Calculated properties

Formula; Symmetry; Functional; Result
SrCaRh2In4; Amm2; DFT (r2SCAN); "plasma frequency ωp 4.44 eV; rms band velocity at the Fermi level 6.20 ×10⁵ m/s; ρ0 × λ 16.3 ×10⁻¹⁶ Ω m²; ħω_p,min 3.30 eV; plasma frequency along the direction where it is highest 4.96 eV; resistivity × MFP along the best axis 12.4 ×10⁻¹⁶ Ω m²"
Sr6Nb7O21; R-3, rhombohedral; DFT (r2SCAN); "plasma frequency ωp 3.73 eV; rms band velocity at the Fermi level 5.72 ×10⁵ m/s; ρ0 × λ 20.7 ×10⁻¹⁶ Ω m²; ħω_p,min 3.68 eV; plasma frequency along the direction where it is highest 3.76 eV; resistivity × MFP along the best axis 20.2 ×10⁻¹⁶ Ω m²"
BaRhPF; P4/nmm, tetragonal; DFT (r2SCAN); "plasma frequency ωp 3.30 eV; rms band velocity at the Fermi level 5.20 ×10⁵ m/s; ρ0 × λ 24.1 ×10⁻¹⁶ Ω m²; ħω_p,min 0.11 eV; plasma frequency along the direction where it is highest 4.04 eV; resistivity × MFP along the best axis 16.1 ×10⁻¹⁶ Ω m²"
Ni8AlSi2; Immm, orthorhombic; DFT (r2SCAN); "plasma frequency ωp 3.62 eV; rms band velocity at the Fermi level 3.48 ×10⁵ m/s; ρ0 × λ 14.1 ×10⁻¹⁶ Ω m²; ħω_p,min 3.04 eV; plasma frequency along the direction where it is highest 4.47 eV; resistivity × MFP along the best axis 9.45 ×10⁻¹⁶ Ω m²"
Hf3Zn2Al3; Cmcm, orthorhombic; DFT (r2SCAN); "plasma frequency ωp 2.86 eV; rms band velocity at the Fermi level 3.93 ×10⁵ m/s; ρ0 × λ 24.9 ×10⁻¹⁶ Ω m²; ħω_p,min 2.67 eV; plasma frequency along the direction where it is highest 3.17 eV; resistivity × MFP along the best axis 21.9 ×10⁻¹⁶ Ω m²"
Sc2Ni3Ga5; Cmc21; DFT (r2SCAN); "plasma frequency ωp 3.79 eV; rms band velocity at the Fermi level 4.56 ×10⁵ m/s; ρ0 × λ 16.1 ×10⁻¹⁶ Ω m²; ħω_p,min 1.86 eV; plasma frequency along the direction where it is highest 5.38 eV; resistivity × MFP along the best axis 8.13 ×10⁻¹⁶ Ω m²"
SrNiIrZn; R3m; DFT (r2SCAN); "plasma frequency ωp 3.66 eV; rms band velocity at the Fermi level 4.44 ×10⁵ m/s; ρ0 × λ 17.3 ×10⁻¹⁶ Ω m²; ħω_p,min 2.24 eV; plasma frequency along the direction where it is highest 4.19 eV; resistivity × MFP along the best axis 12.8 ×10⁻¹⁶ Ω m²"
V-phase Sc2AlSi2; -; DFT (r2SCAN); "plasma frequency ωp 3.31 eV; rms band velocity at the Fermi level 4.81 ×10⁵ m/s; ρ0 × λ 22.4 ×10⁻¹⁶ Ω m²; ħω_p,min 3.28 eV; plasma frequency along the direction where it is highest 3.39 eV; resistivity × MFP along the best axis 20.7 ×10⁻¹⁶ Ω m²"
Ba2TiSeS3; Immm, orthorhombic; r2SCAN+rVV10; "plasma frequency ωp 0.46 eV; rms band velocity at the Fermi level 2.50 ×10⁵ m/s; ρ0 × λ 670 ×10⁻¹⁶ Ω m²; ħω_p,min 0.01 eV; plasma frequency along the direction where it is highest 0.59 eV; resistivity × MFP along the best axis 428 ×10⁻¹⁶ Ω m²"
Ca2AuZn2; C2/m, monoclinic; DFT (r2SCAN); "plasma frequency ωp 3.75 eV; rms band velocity at the Fermi level 4.87 ×10⁵ m/s; ρ0 × λ 18.7 ×10⁻¹⁶ Ω m²; ħω_p,min 2.65 eV; plasma frequency along the direction where it is highest 4.68 eV; resistivity × MFP along the best axis 12.4 ×10⁻¹⁶ Ω m²"
Ca2Ir5InB2; P4/mbm, tetragonal; DFT (r2SCAN); "plasma frequency ωp 4.33 eV; rms band velocity at the Fermi level 6.89 ×10⁵ m/s; ρ0 × λ 18.9 ×10⁻¹⁶ Ω m²; ħω_p,min 4.05 eV; plasma frequency along the direction where it is highest 4.85 eV; resistivity × MFP along the best axis 15.4 ×10⁻¹⁶ Ω m²"
Eu2ZnSi2O7; P-421m, tetragonal; DFT (r2SCAN); "plasma frequency ωp 0.35 eV; rms band velocity at the Fermi level 1.38 ×10⁵ m/s; ħω_p,min 0.33 eV; plasma frequency along the direction where it is highest 0.36 eV; transport spin polarization 99 %"
La3Pd3Pt; Imm2, orthorhombic; DFT (r2SCAN); "plasma frequency ωp 3.07 eV; rms band velocity at the Fermi level 3.75 ×10⁵ m/s; ρ0 × λ 21.4 ×10⁻¹⁶ Ω m²; ħω_p,min 3.03 eV; plasma frequency along the direction where it is highest 3.11 eV; resistivity × MFP along the best axis 19.5 ×10⁻¹⁶ Ω m²"
Sc2MnGe2; C2/m; DFT (r2SCAN); "plasma frequency ωp 1.27 eV; rms band velocity at the Fermi level 1.91 ×10⁵ m/s; ρ0 × λ 68.5 ×10⁻¹⁶ Ω m²; ħω_p,min 1.06 eV; plasma frequency along the direction where it is highest 1.53 eV; resistivity × MFP along the best axis 49.7 ×10⁻¹⁶ Ω m²"
LaSc2Cu9; P63/mmc; DFT (r2SCAN); "plasma frequency ωp 3.66 eV; rms band velocity at the Fermi level 3.38 ×10⁵ m/s; ρ0 × λ 13.2 ×10⁻¹⁶ Ω m²; ħω_p,min 3.40 eV; plasma frequency along the direction where it is highest 3.79 eV; resistivity × MFP along the best axis 12.3 ×10⁻¹⁶ Ω m²"
Sr3Ca12Ag; P4/mmm; DFT (r2SCAN); "plasma frequency ωp 2.93 eV; rms band velocity at the Fermi level 3.40 ×10⁵ m/s; ρ0 × λ 21.6 ×10⁻¹⁶ Ω m²; ħω_p,min 2.51 eV; plasma frequency along the direction where it is highest 3.11 eV; resistivity × MFP along the best axis 19.0 ×10⁻¹⁶ Ω m²"
Zr6CuAu; Pm-3, cubic; DFT (r2SCAN); "plasma frequency ωp 3.82 eV; rms band velocity at the Fermi level 3.04 ×10⁵ m/s; ρ0 × λ 11.9 ×10⁻¹⁶ Ω m²"
TiVGa; P4/nmm; DFT (r2SCAN); "plasma frequency ωp 3.56 eV; rms band velocity at the Fermi level 3.36 ×10⁵ m/s; ρ0 × λ 13.6 ×10⁻¹⁶ Ω m²; ħω_p,min 1.94 eV; plasma frequency along the direction where it is highest 4.14 eV; resistivity × MFP along the best axis 10.2 ×10⁻¹⁶ Ω m²"
Ti6Pd5Au; Immm, orthorhombic; DFT (r2SCAN); "plasma frequency ωp 4.62 eV; rms band velocity at the Fermi level 4.08 ×10⁵ m/s; ρ0 × λ 9.92 ×10⁻¹⁶ Ω m²; ħω_p,min 4.18 eV; plasma frequency along the direction where it is highest 5.23 eV; resistivity × MFP along the best axis 8.06 ×10⁻¹⁶ Ω m²"
K2LuIrO6; Fm-3m, cubic; DFT (r2SCAN); "plasma frequency ωp 1.61 eV; rms band velocity at the Fermi level 1.65 ×10⁵ m/s; ρ0 × λ 33.2 ×10⁻¹⁶ Ω m²"
Er2Au2Sn; P42/mnm, tetragonal; DFT (r2SCAN); "plasma frequency ωp 3.25 eV; rms band velocity at the Fermi level 5.55 ×10⁵ m/s; ρ0 × λ 28.5 ×10⁻¹⁶ Ω m²; ħω_p,min 2.81 eV; plasma frequency along the direction where it is highest 3.99 eV; resistivity × MFP along the best axis 17.9 ×10⁻¹⁶ Ω m²"
TiFeNi6; P4/mmm, tetragonal; DFT (r2SCAN); "plasma frequency ωp 3.35 eV; rms band velocity at the Fermi level 2.84 ×10⁵ m/s; ρ0 × λ 17.1 ×10⁻¹⁶ Ω m²; ħω_p,min 3.33 eV; plasma frequency along the direction where it is highest 3.40 eV; resistivity × MFP along the best axis 16.0 ×10⁻¹⁶ Ω m²"
La2Co2Si; C2/c, monoclinic; DFT (r2SCAN); "plasma frequency ωp 1.41 eV; rms band velocity at the Fermi level 2.34 ×10⁵ m/s; ρ0 × λ 61.0 ×10⁻¹⁶ Ω m²; ħω_p,min 1.19 eV; plasma frequency along the direction where it is highest 1.72 eV; resistivity × MFP along the best axis 43.0 ×10⁻¹⁶ Ω m²"
Na3Li4Sn2; P-3m1, trigonal; DFT (r2SCAN); "plasma frequency ωp 2.91 eV; rms band velocity at the Fermi level 5.08 ×10⁵ m/s; ρ0 × λ 31.7 ×10⁻¹⁶ Ω m²; ħω_p,min 1.09 eV; plasma frequency along the direction where it is highest 3.47 eV; resistivity × MFP along the best axis 22.6 ×10⁻¹⁶ Ω m²"
PrMgSi2; I41/amd, tetragonal; DFT (r2SCAN); "plasma frequency ωp 3.12 eV; rms band velocity at the Fermi level 6.22 ×10⁵ m/s; ρ0 × λ 33.7 ×10⁻¹⁶ Ω m²; ħω_p,min 2.02 eV; plasma frequency along the direction where it is highest 3.54 eV; resistivity × MFP along the best axis 27.6 ×10⁻¹⁶ Ω m²"
SrIrInGa; R3m, rhombohedral; DFT (r2SCAN); "plasma frequency ωp 3.83 eV; rms band velocity at the Fermi level 6.39 ×10⁵ m/s; ρ0 × λ 24.9 ×10⁻¹⁶ Ω m²; ħω_p,min 1.99 eV; plasma frequency along the direction where it is highest 4.47 eV; resistivity × MFP along the best axis 18.8 ×10⁻¹⁶ Ω m²"
V4CrCo; P4/mmm; DFT (r2SCAN); "plasma frequency ωp 4.40 eV; rms band velocity at the Fermi level 3.59 ×10⁵ m/s; ρ0 × λ 10.4 ×10⁻¹⁶ Ω m²; ħω_p,min 3.26 eV; plasma frequency along the direction where it is highest 4.87 eV; resistivity × MFP along the best axis 8.54 ×10⁻¹⁶ Ω m²"
Fe5Pt; Cmmm, orthorhombic; DFT (r2SCAN); "plasma frequency ωp 6.03 eV; rms band velocity at the Fermi level 6.18 ×10⁵ m/s; ρ0 × λ 10.8 ×10⁻¹⁶ Ω m²; ħω_p,min 5.92 eV; plasma frequency along the direction where it is highest 6.15 eV; resistivity × MFP along the best axis 10.5 ×10⁻¹⁶ Ω m²"
La2YP3; P-3m1, trigonal; r2SCAN+rVV10; "plasma frequency ωp 0.72 eV; rms band velocity at the Fermi level 3.47 ×10⁵ m/s; ρ0 × λ 356 ×10⁻¹⁶ Ω m²"
SrCaPt2; P-6m2, hexagonal; DFT (r2SCAN); "plasma frequency ωp 3.86 eV; rms band velocity at the Fermi level 6.41 ×10⁵ m/s; ρ0 × λ 22.8 ×10⁻¹⁶ Ω m²; ħω_p,min 2.63 eV; plasma frequency along the direction where it is highest 5.55 eV; resistivity × MFP along the best axis 11.9 ×10⁻¹⁶ Ω m²"
LaPd4Sb; Cmmm, orthorhombic; DFT (r2SCAN); "plasma frequency ωp 4.47 eV; rms band velocity at the Fermi level 5.72 ×10⁵ m/s; ρ0 × λ 15.2 ×10⁻¹⁶ Ω m²; ħω_p,min 3.47 eV; plasma frequency along the direction where it is highest 4.92 eV; resistivity × MFP along the best axis 12.2 ×10⁻¹⁶ Ω m²"
Sr2Pd6InP; Pmmn, orthorhombic; DFT (r2SCAN); "plasma frequency ωp 2.50 eV; rms band velocity at the Fermi level 3.53 ×10⁵ m/s; ρ0 × λ 30.4 ×10⁻¹⁶ Ω m²; ħω_p,min 2.42 eV; plasma frequency along the direction where it is highest 2.61 eV; resistivity × MFP along the best axis 30.2 ×10⁻¹⁶ Ω m²"